Calculated properties

At the r2SCAN+rVV10 level, MoCl5 adsorbed on a full inhibitor layer of 1,3-diisopropylimidazol-2-ylidene (bound by IiPr + H* → C9H17N2*; 0.7 per nm²) on amorphous SiO2 with 4.1 OH per nm² (1.45 nm² cell) (remark: not checked against measurements; includes a rearrangement of the surface; one patch of a glass that a learned potential made; the slab has a lower form) shows an energy of molecular adsorption, with negative values meaning bound of -2.30 eV.